DFT results

r2SCAN predicts that hexagonal zirconium molybdenum boride Zr2MoB6 in P6/mmm has a unit-cell edge length a of 5.362 Å and a unit cell dimension c of 3.524 Å.

r2SCAN predicts that a zinc dopant on a mercury site (site 2 of 2) in tetragonal ordered Cd0.25Hg0.75Te in P-4m2 (1 in 12) has a unit-cell edge length a of 4.629 Å, a unit cell dimension c of 13.05 Å, an avg. dopant–NN distance (4 neighbors) of 2.679 Å and a change in average atomic volume of -1.396 %.

PBEsol predicts that cubic Ir7Ni intermetallic in Fm-3m has a unit-cell edge length a of 7.602 Å.

r2SCAN predicts that RhCo3Ni2 in Pm has a unit-cell edge length a of 2.554 Å, a b of 4.088 Å, a unit cell dimension c of 6.620 Å, a theoretical density of 9.724 g/cc, a mean nearest-neighbour distance of 2.465 Å and an average distance d_avg from Co to the 12 nearest atoms of 2.519 Å.

r2SCAN predicts that monoclinic YAg9Bi2 intermetallic in C2/m has a unit-cell edge length a of 9.774 Å, a b of 5.643 Å and a unit cell dimension c of 9.717 Å.

r2SCAN gives an indium dopant on a niobium site in tetragonal NbRbCs2OF5 in I4mm (1 in 4) a unit-cell edge length a of 6.681 Å, a unit cell dimension c of 9.412 Å, an average nearest-neighbor distance at the doped site of 2.001 Å and a change in average atomic volume of 0.795 %.

PBEsol predicts that a titanium dopant on a zirconium site in tetragonal ZrFe2 intermetallic in I41/amd (under -1.5% of biaxial strain in the (001) plane, 1 in 8) (remark: doubtful) has a unit-cell edge length a of 4.818 Å, a unit cell dimension c of 6.968 Å, an avg. dopant–NN distance (16 neighbors) of 2.852 Å and a change in average atomic volume of -0.940 %.

r2SCAN gives Ag3PSe4 in Pmn21 a unit-cell edge length a of 7.958 Å, a b of 7.343 Å and a unit cell dimension c of 6.675 Å.

r2SCAN predicts that a bismuth dopant on a zinc site in stannite copper zinc germanium sulfide in I-42m (1 in 4) has a unit-cell edge length a of 5.408 Å, a unit cell dimension c of 10.60 Å, an avg. dopant–NN distance (4 neighbors) of 2.689 Å and a change in average atomic volume of 4.604 %.

r2SCAN gives N substituting for O in LaTiO3 in R-3c (1 in 18) a unit-cell edge length a of 5.573 Å, a unit cell dimension c of 13.59 Å, an avg. dopant–NN distance (2 neighbors) of 1.949 Å and a change in average atomic volume of -0.095 %.

PBEsol gives a germanium dopant on a gallium site in monoclinic Mn3Ga intermetallic in P21/m (1 in 8) (remark: doubtful) a unit-cell edge length a of 5.040 Å, a b of 4.146 Å, a unit cell dimension c of 5.231 Å, an avg. dopant–NN distance (12 neighbors) of 2.557 Å and a change in average atomic volume of 0.021 %.

r2SCAN predicts that a nickel dopant on a gold site in tetragonal Au2AgIn2Sn intermetallic in P-4m2 (1 in 8) has a unit-cell edge length a of 4.605 Å, a unit cell dimension c of 6.388 Å, an avg. dopant–NN distance (8 neighbors) of 2.654 Å and a change in average atomic volume of -2.549 %.